Compound & Space group & Theory & Remark & Mixing energy relative to CaAgPb$_{2}$ and CaAuPb$_{2}$ in the P4/nmm structure [meV/atom] \\
\hline
Ca$_{2}$AgAuPb$_{4}$ & P$\bar{4}$m2 & PET-OMat-S (machine-learned potential) & - & -0.778 \\
Ca$_{4}$Ag$_{3}$AuPb$_{8}$ & I$\bar{4}$2m & HSE06 & doubtful: it includes the strain energy of another functional's geometry & -1.403 \\